First-principles data

W2GeSi3 (P2/m), Zn substituting for Ge, 1 in 4 / r2SCAN meta-GGA / lattice constant a 4.578 Å / lattice constant b 4.570 Å / lattice constant c 7.926 Å / mean distance from the doped site to its 10 nearest neighbours 2.653 Å / change in volume per atom -0.129 %